Relaxed structures from a DFT study of Nb on Si's site at the C core of the basal 30° Shockley partial in SiC (P63mc)

They can include metastable forms and reference structures, such as a clean host or a free molecule. Learned potentials proposed many of the starting structures, and made any amorphous part.

The defect in the dipole's cell (C448NbSi447, net moment 1 μB), relaxed in r2SCAN:
896
Lattice="19.1785 -20.1684 -0.681 18.2296 20.1684 0.7312 0 0 12.3107" pbc="T T T"
Si 17.15 0.31 0.038
Si 20.819 -2.199 0.137
C 15.4 -0.333 0.094
Si 11.854 0.258 0.064
C 17.266 -17.957 0.188
Si 20.827 -17.332 0.189
C 20.883 -15.441 0.245
C 20.897 -5.353 0.244
Si 19.106 -4.729 0.232
C 19.054 -2.834 0.163
C 24.432 -2.799 0.187
Si 15.494 -2.222 0.197
Si 26.209 -2.136 0.198
C 15.551 -15.434 0.284
Si 19.11 -14.808 0.257
C 19.139 -12.913 0.289
C 24.497 -12.923 0.31
Si 15.584 -12.288 0.325
Si 20.923 -12.288 0.29
C 15.592 -10.404 0.325
C 20.931 -10.397 0.302
Si 17.369 -9.772 0.302
Si 22.713 -9.761 0.323
C 17.363 -7.88 0.286
C 22.706 -7.86 0.317
Si 15.583 -7.262 0.3
Si 20.919 -7.244 0.285
C 15.564 -5.378 0.274
Si 13.783 -4.76 0.312
Si 24.473 -4.695 0.279
C 13.745 -2.869 0.276
Si 10.245 -2.324 0.331
C 13.805 -12.904 0.364
Si 26.285 -12.298 0.355
C 10.257 -10.392 0.427
C 26.286 -10.396 0.381
Si 12.037 -9.776 0.376
C 12.033 -7.894 0.357
Si 10.253 -7.288 0.417
Si 26.284 -7.209 0.392
C 10.249 -5.417 0.419
C 26.28 -5.297 0.359
Si 28.07 -9.763 0.45
C 28.066 -7.851 0.477
Si 8.477 -4.79 0.491
Si 29.895 -4.697 0.543
C 8.48 -2.911 0.525
Si 8.623 0.208 0.532
C 31.673 -5.348 0.596
C 29.939 -2.8 0.603
Si 4.994 -2.226 0.642
C 3.216 -2.846 0.66
Si 31.753 -2.191 0.689
C 5.068 -0.33 0.736
C 31.879 -0.296 0.835
Si 3.319 0.312 0.768
Si 35.418 0.321 0.834
C 8.7 2.044 0.818
Si 30.142 0.345 0.91
C 3.415 2.203 0.864
Si 6.986 2.783 0.895
C 30.202 2.243 1.025
Si 33.737 2.846 0.959
C 7.081 4.686 0.992
Si 5.296 5.342 0.959
Si 28.48 2.972 1.143
Si 10.709 5.33 1.119
Si 32.016 5.375 1.069
C 10.701 7.241 1.108
C 28.491 4.827 1.164
Si 26.711 5.42 1.242
C 26.709 7.297 1.233
Si 12.48 7.866 1.206
Si 28.488 7.904 1.173
C 12.469 9.763 1.218
Si 24.927 10.397 1.228
C 24.928 12.278 1.222
Si 12.473 12.926 1.249
C 25 2.252 1.318
C 12.508 4.692 1.271
C 23.184 4.753 1.326
Si 16.082 5.351 1.337
Si 21.407 5.373 1.347
C 16.055 7.247 1.289
C 21.386 7.264 1.313
Si 17.831 7.877 1.309
Si 23.155 7.896 1.287
C 17.82 9.766 1.295
C 23.15 9.775 1.266
Si 14.252 10.395 1.264
Si 19.598 10.399 1.294
C 14.255 12.295 1.283
C 19.604 12.292 1.299
Si 17.828 12.916 1.308
Si 23.158 12.906 1.268
C 17.852 14.805 1.337
C 23.172 14.788 1.297
Si 16.08 15.439 1.337
Si 21.408 15.429 1.333
Si 25.075 0.353 1.439
C 14.368 2.187 1.429
C 19.712 2.215 1.434
Si 12.566 2.794 1.375
Si 17.925 2.837 1.434
Si 23.226 2.865 1.375
C 17.87 4.726 1.366
C 16.13 17.335 1.397
Si 17.92 17.964 1.413
C 23.344 -0.297 1.53
Si 19.81 0.32 1.54
C 17.999 19.859 1.49
C 18.063 -0.322 1.581
Si 14.46 0.293 1.607
C 19.925 -17.959 1.715
Si 18.162 -17.328 1.736
C 16.395 -2.847 1.737
C 21.731 -2.822 1.698
Si 18.152 -2.211 1.691
Si 23.502 -2.181 1.692
C 12.671 -0.369 1.696
C 18.212 -15.439 1.791
Si 16.444 -14.805 1.823
Si 21.788 -14.814 1.794
C 21.816 -12.915 1.826
Si 18.251 -12.29 1.834
Si 23.604 -12.291 1.848
C 18.26 -10.402 1.84
Si 20.038 -9.767 1.838
C 14.695 -7.882 1.848
C 20.031 -7.871 1.825
Si 18.248 -7.253 1.818
C 18.226 -5.365 1.783
C 23.582 -5.333 1.821
Si 16.442 -4.741 1.795
Si 21.782 -4.717 1.777
C 27.207 -2.72 1.817
Si 12.831 -2.246 1.806
C 16.47 -12.913 1.854
Si 12.924 -12.276 1.914
C 12.928 -10.398 1.907
C 23.609 -10.394 1.868
Si 14.703 -9.772 1.867
Si 25.393 -9.756 1.913
C 25.387 -7.845 1.92
Si 12.914 -7.268 1.884
Si 23.597 -7.229 1.861
C 12.895 -5.382 1.868
Si 11.113 -4.762 1.942
Si 27.191 -4.653 1.904
C 11.066 -2.837 1.946
Si 9.365 -9.776 1.975
C 9.362 -7.901 1.961
Si 7.589 -7.279 2.021
Si 28.966 -7.221 2.034
C 7.597 -5.403 2.042
C 28.975 -5.315 2.051
Si 5.836 -4.754 2.101
Si 7.661 -2.267 2.109
Si 29.051 -2.158 2.144
Si 32.581 -4.72 2.159
C 5.872 -2.861 2.156
C 32.631 -2.824 2.226
Si 2.345 -2.21 2.21
C 7.82 -0.376 2.177
Si 34.43 -2.2 2.264
C 2.416 -0.314 2.286
Si 0.663 0.319 2.311
Si 6.019 0.285 2.266
Si 27.636 0.55 2.348
C 34.519 -0.305 2.362
Si 32.761 0.33 2.4
C 6.111 2.174 2.433
Si 4.332 2.82 2.422
C 29.274 -0.293 2.454
C 32.843 2.22 2.494
Nb 9.857 2.66 2.474
C 4.389 4.714 2.483
Si 31.091 2.862 2.566
C 9.795 4.78 2.629
C 31.125 4.75 2.614
Si 7.992 5.333 2.562
C 7.998 7.243 2.58
Si 9.795 7.853 2.65
C 27.621 2.369 2.706
Si 29.37 5.418 2.695
C 29.377 7.295 2.704
C 9.788 9.761 2.679
Si 11.571 10.398 2.747
Si 25.853 2.918 2.827
C 25.828 4.791 2.8
Si 13.403 5.337 2.814
Si 24.056 5.397 2.848
C 13.378 7.238 2.765
C 24.044 7.281 2.823
Si 15.158 7.87 2.816
Si 20.495 7.884 2.849
Si 25.818 7.902 2.778
C 15.147 9.763 2.81
C 20.487 9.77 2.831
C 25.816 9.776 2.759
Si 16.928 10.396 2.831
Si 22.263 10.401 2.81
C 11.57 12.305 2.773
C 16.933 12.293 2.842
C 22.267 12.289 2.81
Si 15.154 12.918 2.831
Si 20.495 12.914 2.838
C 22.36 2.23 2.934
C 15.198 4.714 2.879
C 20.53 4.736 2.899
Si 18.749 5.361 2.897
C 18.723 7.255 2.855
C 15.178 14.81 2.861
C 20.515 14.8 2.867
Si 18.748 15.436 2.885
C 18.793 17.33 2.942
C 26.055 -0.246 2.992
C 11.803 2.079 2.979
C 17.05 2.205 2.985
Si 15.256 2.823 2.969
Si 20.581 2.847 2.958
C 15.409 -0.335 3.141
C 20.702 -0.311 3.098
Si 17.156 0.309 3.097
Si 22.448 0.335 3.05
C 19.051 -2.834 3.244
Si 20.816 -2.199 3.217
C 17.266 -17.957 3.265
Si 20.83 -17.333 3.266
C 20.884 -15.442 3.323
Si 19.111 -14.809 3.335
C 15.565 -5.378 3.349
C 20.896 -5.353 3.323
Si 19.105 -4.729 3.311
C 13.745 -2.872 3.335
C 24.449 -2.786 3.264
Si 15.494 -2.225 3.264
Si 26.237 -2.117 3.282
Si 11.849 0.224 3.321
C 15.551 -15.434 3.361
C 13.806 -12.904 3.442
C 19.139 -12.913 3.367
C 24.497 -12.921 3.389
Si 15.585 -12.288 3.401
Si 20.924 -12.289 3.367
Si 26.287 -12.299 3.435
C 15.593 -10.404 3.4
C 20.931 -10.398 3.38
Si 17.369 -9.772 3.379
Si 22.713 -9.762 3.401
C 12.034 -7.894 3.434
C 17.363 -7.88 3.362
C 22.705 -7.861 3.396
Si 15.584 -7.263 3.377
Si 20.918 -7.244 3.363
C 26.283 -5.298 3.435
Si 13.785 -4.762 3.386
Si 24.479 -4.689 3.357
C 10.257 -10.39 3.505
C 26.287 -10.397 3.462
Si 12.037 -9.776 3.452
Si 28.071 -9.764 3.528
Si 10.253 -7.289 3.485
Si 26.285 -7.209 3.469
C 10.248 -5.419 3.491
C 28.067 -7.852 3.554
Si 8.477 -4.794 3.581
Si 29.893 -4.698 3.626
C 8.476 -2.919 3.64
Si 10.233 -2.32 3.594
C 31.672 -5.348 3.675
C 3.217 -2.846 3.732
C 29.935 -2.802 3.693
Si 4.997 -2.225 3.712
Si 31.747 -2.186 3.773
C 5.079 -0.33 3.782
Si 8.589 0.241 3.835
Si 3.324 0.311 3.826
C 31.859 -0.293 3.931
Si 35.42 0.322 3.912
C 3.419 2.201 3.941
Si 30.101 0.353 4.005
Si 7.025 2.81 4.016
Si 33.737 2.846 4.036
Si 5.295 5.346 4.04
C 8.78 2.117 4.141
C 30.204 2.241 4.109
C 7.078 4.7 4.073
Si 32.017 5.374 4.146
C 10.23 -0.506 4.157
Si 28.475 2.928 4.23
C 28.486 4.803 4.246
Si 10.71 5.322 4.206
C 10.7 7.233 4.207
C 12.516 4.697 4.347
Si 26.713 5.415 4.32
C 26.71 7.294 4.311
Si 12.479 7.864 4.289
Si 28.487 7.906 4.251
C 12.469 9.762 4.296
C 23.15 9.775 4.344
Si 14.252 10.395 4.342
Si 24.927 10.398 4.305
C 24.929 12.28 4.298
Si 12.473 12.926 4.326
Si 23.158 12.907 4.343
C 25 2.261 4.392
C 17.869 4.725 4.445
C 23.184 4.754 4.403
Si 16.082 5.35 4.417
Si 21.407 5.373 4.424
C 16.055 7.247 4.368
C 21.385 7.265 4.39
Si 17.83 7.877 4.387
Si 23.155 7.896 4.364
C 17.82 9.766 4.372
Si 19.598 10.399 4.371
C 14.255 12.295 4.36
C 19.604 12.292 4.377
Si 17.828 12.916 4.386
C 17.852 14.805 4.415
C 23.173 14.789 4.37
Si 16.081 15.439 4.415
Si 21.409 15.43 4.409
Si 25.114 0.37 4.5
C 14.407 2.192 4.533
C 19.711 2.215 4.514
Si 12.604 2.8 4.479
Si 17.925 2.835 4.516
Si 23.227 2.866 4.45
C 16.131 17.334 4.475
Si 17.92 17.964 4.491
C 23.365 -0.289 4.59
Si 19.801 0.32 4.621
C 18 19.859 4.569
C 18.046 -0.32 4.664
Si 14.555 0.295 4.682
C 19.928 -17.961 4.792
Si 18.163 -17.33 4.813
C 16.385 -2.844 4.816
C 21.735 -2.819 4.773
Si 18.145 -2.209 4.77
Si 23.507 -2.173 4.764
C 12.87 -0.388 4.778
C 18.213 -15.44 4.869
Si 16.444 -14.805 4.9
Si 21.786 -14.811 4.872
C 16.469 -12.912 4.932
C 21.816 -12.913 4.905
Si 18.25 -12.29 4.911
Si 23.604 -12.292 4.927
C 18.259 -10.402 4.917
C 23.609 -10.395 4.947
Si 14.708 -9.778 4.945
Si 20.038 -9.768 4.916
C 14.706 -7.895 4.926
C 20.03 -7.871 4.903
Si 18.246 -7.253 4.895
Si 23.598 -7.229 4.937
C 12.929 -5.421 4.947
C 18.223 -5.364 4.861
C 23.583 -5.333 4.895
Si 16.438 -4.739 4.874
Si 21.785 -4.716 4.854
C 27.198 -2.73 4.898
Si 12.883 -2.273 4.891
Si 12.924 -12.275 4.991
C 12.929 -10.397 4.984
Si 25.393 -9.756 4.991
C 9.365 -7.893 5.04
C 25.388 -7.844 4.998
Si 12.931 -7.288 4.962
Si 11.155 -4.841 5.017
Si 27.188 -4.656 4.983
C 11.171 -3.011 5.019
Si 9.366 -9.772 5.053
Si 7.588 -7.28 5.099
Si 28.965 -7.223 5.112
C 7.589 -5.408 5.122
C 28.973 -5.319 5.13
Si 5.827 -4.761 5.179
Si 32.583 -4.722 5.236
C 5.84 -2.875 5.236
Si 7.599 -2.262 5.194
Si 29.022 -2.147 5.223
C 32.636 -2.827 5.302
Si 2.351 -2.21 5.288
Si 34.432 -2.2 5.34
C 7.609 -0.373 5.289
C 2.433 -0.315 5.362
C 34.525 -0.306 5.437
Si 0.671 0.317 5.387
Si 5.925 0.299 5.357
C 29.161 -0.262 5.515
Si 32.772 0.331 5.469
C 6.09 2.186 5.515
Si 4.324 2.83 5.502
C 32.846 2.221 5.571
Si 31.095 2.864 5.64
C 4.384 4.72 5.561
Si 8.005 5.313 5.632
Si 9.812 2.751 5.689
C 9.802 4.661 5.703
C 31.126 4.752 5.691
C 8.01 7.226 5.659
Si 9.795 7.858 5.732
C 27.592 2.373 5.779
Si 29.371 5.421 5.764
C 13.38 7.236 5.847
C 29.377 7.296 5.778
C 9.787 9.762 5.759
C 25.817 9.778 5.836
Si 11.571 10.397 5.825
C 10.249 -0.515 5.896
Si 25.838 2.929 5.902
C 25.823 4.798 5.879
Si 13.403 5.335 5.894
Si 24.053 5.4 5.925
C 18.724 7.256 5.933
C 24.043 7.284 5.901
Si 15.158 7.869 5.895
Si 20.496 7.884 5.927
Si 25.819 7.903 5.855
C 15.146 9.762 5.887
C 20.487 9.77 5.909
Si 16.927 10.396 5.909
Si 22.263 10.402 5.887
C 11.57 12.304 5.851
C 16.932 12.292 5.92
C 22.268 12.29 5.887
Si 15.154 12.917 5.909
Si 20.496 12.915 5.915
C 15.179 14.808 5.939
C 20.517 14.801 5.944
C 25.948 -0.284 6.048
C 11.653 2.153 5.977
C 22.364 2.23 6.012
Si 20.584 2.847 6.037
C 15.199 4.717 5.963
C 20.532 4.736 5.976
Si 18.75 5.361 5.975
Si 18.749 15.436 5.963
C 18.796 17.331 6.019
Si 22.46 0.335 6.118
Si 27.59 0.554 6.142
C 17.055 2.206 6.075
Si 15.264 2.827 6.057
C 20.71 -0.311 6.172
Si 11.876 0.261 6.213
Si 17.155 0.311 6.199
C 17.265 -17.957 6.343
Si 20.828 -17.333 6.344
C 19.053 -2.834 6.319
C 24.432 -2.799 6.343
Si 20.819 -2.199 6.293
C 15.407 -0.333 6.259
C 15.55 -15.434 6.439
C 20.883 -15.442 6.401
Si 19.11 -14.809 6.413
C 19.139 -12.913 6.445
Si 20.924 -12.289 6.445
C 17.363 -7.88 6.441
Si 20.919 -7.244 6.44
C 15.565 -5.378 6.43
C 20.897 -5.353 6.4
Si 19.106 -4.729 6.387
Si 24.473 -4.695 6.435
C 13.748 -2.87 6.44
Si 15.496 -2.222 6.357
Si 26.209 -2.136 6.354
C 13.805 -12.904 6.52
C 24.501 -12.926 6.466
Si 15.584 -12.288 6.48
C 15.592 -10.404 6.481
C 20.931 -10.398 6.457
C 26.287 -10.401 6.539
Si 12.037 -9.776 6.531
Si 17.369 -9.772 6.457
Si 22.713 -9.761 6.478
C 12.034 -7.894 6.512
C 22.706 -7.86 6.473
Si 15.584 -7.262 6.456
Si 26.284 -7.209 6.548
C 26.281 -5.297 6.515
Si 13.785 -4.761 6.471
Si 10.251 -2.32 6.489
C 10.257 -10.392 6.583
Si 28.07 -9.764 6.607
C 28.066 -7.852 6.633
Si 10.253 -7.288 6.572
C 10.25 -5.417 6.575
Si 8.479 -4.79 6.648
Si 29.895 -4.697 6.699
C 8.488 -2.912 6.684
Si 8.667 0.247 6.733
C 31.673 -5.348 6.752
C 3.216 -2.847 6.815
C 29.939 -2.8 6.759
Si 4.994 -2.225 6.798
Si 31.753 -2.191 6.844
C 5.067 -0.331 6.892
Si 3.319 0.311 6.923
C 31.879 -0.296 6.99
Si 35.417 0.321 6.989
C 3.416 2.201 7.02
Si 30.142 0.345 7.065
C 8.852 2.114 7.137
Si 7.049 2.786 7.08
Si 33.736 2.846 7.114
C 7.09 4.684 7.145
Si 5.301 5.338 7.115
C 30.202 2.243 7.18
Si 32.016 5.375 7.224
Si 7.112 7.862 7.193
Si 28.48 2.972 7.298
C 28.491 4.827 7.319
Si 10.702 5.303 7.281
C 10.693 7.217 7.28
Si 28.488 7.904 7.328
C 12.502 4.687 7.425
Si 26.711 5.42 7.398
C 16.057 7.249 7.446
C 26.709 7.297 7.388
Si 12.475 7.858 7.366
Si 23.155 7.896 7.442
C 12.466 9.758 7.374
C 23.15 9.775 7.422
Si 14.25 10.392 7.42
Si 19.598 10.399 7.449
Si 24.927 10.397 7.383
C 14.254 12.293 7.438
C 24.928 12.278 7.377
Si 12.473 12.925 7.404
Si 23.158 12.906 7.423
C 25 2.252 7.473
Si 12.534 2.788 7.53
Si 23.227 2.865 7.531
C 17.871 4.728 7.524
C 23.185 4.753 7.481
Si 16.084 5.354 7.495
Si 21.407 5.373 7.503
C 21.386 7.264 7.468
Si 17.831 7.878 7.465
C 17.82 9.767 7.45
C 19.604 12.292 7.454
Si 17.828 12.916 7.463
C 17.852 14.805 7.492
C 23.172 14.788 7.452
Si 16.08 15.439 7.493
Si 21.408 15.429 7.489
Si 25.075 0.353 7.595
C 14.35 2.19 7.595
C 19.715 2.216 7.593
Si 17.929 2.838 7.597
C 16.13 17.334 7.553
Si 17.919 17.963 7.568
C 17.998 19.859 7.644
C 18.065 -0.322 7.741
C 23.344 -0.297 7.685
Si 19.812 0.32 7.698
Si 18.153 -2.211 7.848
Si 23.502 -2.181 7.847
Si 14.458 0.298 7.768
C 19.921 -17.959 7.867
Si 18.16 -17.328 7.889
C 18.212 -15.439 7.946
Si 21.789 -14.815 7.949
C 18.227 -5.365 7.938
Si 21.783 -4.717 7.933
C 16.397 -2.847 7.895
C 21.731 -2.822 7.854
C 12.667 -0.353 7.86
Si 16.444 -14.805 7.978
C 16.47 -12.913 8.009
C 21.817 -12.916 7.981
Si 18.25 -12.289 7.989
Si 23.605 -12.293 8.003
C 18.259 -10.401 7.995
C 23.609 -10.395 8.023
Si 14.703 -9.772 8.023
Si 20.038 -9.767 7.993
C 14.695 -7.882 8.003
C 20.031 -7.871 7.98
Si 12.914 -7.269 8.04
Si 18.248 -7.253 7.973
Si 23.597 -7.229 8.017
C 12.895 -5.382 8.025
C 23.582 -5.333 7.976
Si 16.443 -4.74 7.952
C 27.207 -2.72 7.972
Si 12.831 -2.237 7.967
Si 12.924 -12.276 8.069
C 12.928 -10.399 8.062
Si 9.365 -9.776 8.13
Si 25.393 -9.758 8.068
C 9.362 -7.901 8.117
C 25.387 -7.846 8.075
Si 11.114 -4.762 8.098
Si 27.191 -4.653 8.059
C 11.069 -2.835 8.103
Si 7.589 -7.28 8.175
Si 28.965 -7.221 8.189
C 7.596 -5.405 8.196
C 28.976 -5.315 8.206
Si 5.837 -4.754 8.256
Si 32.581 -4.721 8.314
C 5.873 -2.86 8.311
Si 7.663 -2.265 8.262
Si 29.052 -2.158 8.299
C 7.821 -0.372 8.331
C 32.631 -2.824 8.382
Si 2.343 -2.21 8.364
Si 34.43 -2.2 8.419
C 2.411 -0.316 8.438
Si 6.018 0.283 8.418
C 34.518 -0.305 8.517
Si 0.66 0.318 8.464
Si 27.636 0.551 8.504
C 29.274 -0.292 8.61
Si 32.76 0.33 8.555
C 6.117 2.172 8.582
C 32.843 2.22 8.649
Si 4.335 2.819 8.573
C 4.391 4.712 8.637
Si 31.091 2.861 8.721
Si 8 5.309 8.711
C 8.008 7.223 8.738
Si 9.78 2.728 8.758
C 9.792 4.647 8.779
C 31.124 4.75 8.77
Si 9.793 7.853 8.807
C 9.787 9.758 8.835
C 27.621 2.369 8.861
Si 29.37 5.418 8.85
C 13.378 7.234 8.921
C 29.377 7.295 8.859
Si 25.818 7.902 8.934
C 25.816 9.776 8.914
Si 11.569 10.395 8.903
C 11.569 12.303 8.928
Si 25.853 2.918 8.982
C 15.195 4.715 9.034
C 25.829 4.791 8.955
Si 13.398 5.332 8.966
Si 24.056 5.397 9.003
C 18.724 7.256 9.011
C 24.044 7.281 8.978
Si 15.157 7.869 8.972
Si 20.496 7.885 9.005
C 15.145 9.761 8.965
C 20.487 9.77 8.986
Si 16.927 10.396 8.986
Si 22.263 10.401 8.965
C 16.932 12.292 8.998
C 22.267 12.289 8.965
Si 15.153 12.917 8.986
Si 20.495 12.914 8.993
C 15.178 14.809 9.016
C 20.515 14.8 9.022
Si 18.747 15.435 9.04
C 26.056 -0.246 9.148
C 11.607 2.137 9.07
C 17.042 2.206 9.143
C 22.361 2.23 9.09
Si 15.242 2.825 9.121
Si 20.584 2.848 9.115
C 20.532 4.736 9.055
Si 18.751 5.363 9.053
C 18.791 17.329 9.096
Si 22.449 0.335 9.206
C 15.405 -0.334 9.299
C 20.704 -0.312 9.254
Si 17.153 0.31 9.254
C 17.266 -17.956 9.42
Si 20.824 -17.332 9.416
C 19.053 -2.835 9.4
C 24.449 -2.786 9.419
Si 15.493 -2.223 9.42
Si 20.817 -2.199 9.373
Si 26.237 -2.117 9.437
C 15.551 -15.434 9.516
C 20.882 -15.441 9.477
Si 19.109 -14.808 9.489
C 19.139 -12.913 9.522
C 24.498 -12.923 9.544
Si 20.923 -12.289 9.522
C 20.931 -10.397 9.534
Si 17.369 -9.772 9.534
C 17.362 -7.879 9.517
Si 15.583 -7.262 9.533
Si 20.918 -7.244 9.518
C 15.564 -5.377 9.504
C 20.897 -5.353 9.479
Si 13.783 -4.759 9.542
Si 19.106 -4.729 9.466
Si 24.479 -4.688 9.512
C 13.743 -2.867 9.493
Si 11.792 0.253 9.458
C 13.806 -12.904 9.597
Si 15.584 -12.288 9.556
C 15.592 -10.404 9.555
C 26.287 -10.401 9.616
Si 12.037 -9.776 9.607
Si 22.713 -9.762 9.555
C 12.034 -7.895 9.589
C 22.705 -7.861 9.551
Si 10.253 -7.29 9.64
Si 26.285 -7.208 9.623
C 10.248 -5.42 9.645
C 26.283 -5.297 9.59
C 10.257 -10.391 9.661
Si 28.069 -9.762 9.682
C 28.066 -7.851 9.709
Si 8.476 -4.797 9.734
Si 10.228 -2.322 9.747
C 31.672 -5.348 9.83
Si 29.893 -4.698 9.781
C 8.473 -2.926 9.79
C 29.935 -2.802 9.849
C 3.215 -2.847 9.886
Si 4.992 -2.226 9.865
Si 31.747 -2.186 9.929
C 5.068 -0.331 9.929
Si 3.317 0.311 9.977
Si 8.586 0.252 9.971
C 31.859 -0.292 10.087
Si 35.42 0.322 10.067
C 3.409 2.201 10.086
Si 30.102 0.353 10.16
C 8.797 2.133 10.198
Si 7.019 2.801 10.158
Si 33.737 2.846 10.192
C 7.078 4.694 10.225
Si 5.295 5.344 10.193
C 10.214 -0.511 10.306
C 30.204 2.241 10.264
Si 32.017 5.375 10.302
Si 7.11 7.862 10.271
Si 28.475 2.928 10.385
C 28.486 4.803 10.401
Si 10.698 5.3 10.353
C 10.691 7.215 10.354
Si 12.475 7.856 10.442
Si 28.487 7.906 10.406
C 25.001 2.262 10.548
C 12.503 4.692 10.498
Si 26.713 5.415 10.476
C 16.056 7.247 10.522
C 21.386 7.265 10.546
C 26.71 7.294 10.466
Si 17.831 7.877 10.542
Si 23.155 7.896 10.519
C 12.465 9.756 10.451
C 17.82 9.766 10.528
C 23.15 9.775 10.499
Si 14.25 10.392 10.497
Si 19.598 10.399 10.527
Si 24.927 10.398 10.46
C 14.253 12.293 10.516
C 19.604 12.292 10.532
C 24.929 12.279 10.453
Si 12.472 12.925 10.482
Si 17.828 12.915 10.541
Si 23.158 12.906 10.498
C 23.172 14.788 10.524
Si 12.531 2.801 10.603
Si 23.228 2.866 10.606
C 17.869 4.726 10.599
C 23.184 4.754 10.558
Si 16.081 5.351 10.57
Si 21.408 5.374 10.58
C 17.852 14.805 10.571
Si 16.081 15.439 10.57
Si 21.407 15.429 10.563
C 16.131 17.334 10.63
Si 17.92 17.964 10.646
C 23.365 -0.289 10.746
Si 25.115 0.37 10.655
C 14.354 2.192 10.668
C 19.71 2.215 10.668
Si 17.923 2.836 10.669
C 17.999 19.859 10.724
C 18.046 -0.321 10.818
Si 14.535 0.297 10.83
Si 19.801 0.32 10.775
C 19.927 -17.96 10.946
C 21.736 -2.82 10.929
Si 18.146 -2.21 10.924
Si 23.507 -2.173 10.92
C 12.842 -0.364 10.919
Si 18.163 -17.329 10.968
C 18.213 -15.439 11.024
Si 21.783 -14.809 11.027
C 18.223 -5.364 11.016
Si 16.438 -4.739 11.029
Si 21.785 -4.716 11.009
C 16.386 -2.844 10.971
Si 12.872 -2.262 11.041
Si 16.444 -14.805 11.056
C 16.469 -12.912 11.087
C 21.814 -12.912 11.059
Si 12.924 -12.275 11.146
Si 18.25 -12.289 11.066
Si 23.603 -12.292 11.081
C 12.929 -10.397 11.14
C 18.259 -10.401 11.073
C 23.609 -10.394 11.101
Si 14.707 -9.778 11.1
Si 20.038 -9.768 11.071
Si 25.392 -9.755 11.144
C 14.706 -7.895 11.081
C 20.03 -7.871 11.058
Si 12.93 -7.289 11.117
Si 18.246 -7.253 11.051
Si 23.598 -7.229 11.092
C 12.928 -5.422 11.101
C 23.583 -5.333 11.05
Si 27.188 -4.656 11.138
C 27.198 -2.73 11.053
Si 9.366 -9.773 11.208
C 9.365 -7.893 11.195
C 25.388 -7.844 11.152
Si 11.154 -4.841 11.172
C 11.166 -3.012 11.172
Si 7.588 -7.281 11.255
Si 28.965 -7.223 11.267
C 7.588 -5.409 11.276
C 28.973 -5.319 11.285
Si 5.824 -4.763 11.334
Si 7.592 -2.27 11.335
Si 32.583 -4.722 11.391
C 5.834 -2.879 11.389
Si 2.351 -2.21 11.443
Si 29.022 -2.147 11.378
C 7.589 -0.388 11.407
C 32.636 -2.827 11.457
Si 34.432 -2.2 11.496
C 2.432 -0.314 11.517
Si 0.67 0.318 11.543
Si 5.91 0.296 11.501
C 34.525 -0.306 11.593
Si 32.772 0.331 11.624
C 6.056 2.186 11.643
Si 4.306 2.832 11.644
C 29.161 -0.262 11.671
C 32.847 2.221 11.727
C 4.38 4.722 11.714
Si 9.764 2.731 11.791
Si 31.095 2.864 11.795
C 31.126 4.752 11.846
Si 7.997 5.313 11.79
C 8.008 7.227 11.816
C 27.592 2.373 11.935
C 9.791 4.65 11.858
Si 29.372 5.421 11.919
C 29.377 7.296 11.934
Si 9.794 7.861 11.88
C 9.785 9.765 11.909
C 10.23 -0.522 12.043
C 25.823 4.798 12.035
Si 13.401 5.332 12.045
C 13.38 7.234 11.997
Si 15.158 7.868 12.048
Si 25.819 7.903 12.01
C 15.146 9.761 12.043
C 25.817 9.778 11.991
Si 11.57 10.397 11.98
Si 22.263 10.402 12.043
C 11.57 12.304 12.006
C 22.268 12.29 12.043
Si 25.839 2.929 12.057
C 15.196 4.714 12.112
C 20.532 4.736 12.131
Si 18.75 5.361 12.129
Si 24.053 5.4 12.081
C 18.724 7.256 12.088
C 24.043 7.284 12.056
Si 20.496 7.885 12.082
C 20.487 9.77 12.064
Si 16.927 10.395 12.064
C 16.932 12.292 12.075
Si 15.154 12.917 12.064
Si 20.496 12.914 12.071
C 15.179 14.808 12.094
C 20.517 14.801 12.1
Si 18.749 15.436 12.118
C 25.948 -0.284 12.204
C 11.616 2.154 12.153
C 17.045 2.206 12.219
C 22.364 2.23 12.166
Si 15.25 2.825 12.193
Si 20.583 2.847 12.19
C 18.795 17.331 12.175
C 20.71 -0.312 12.326
Si 22.46 0.335 12.273
Si 27.59 0.554 12.298
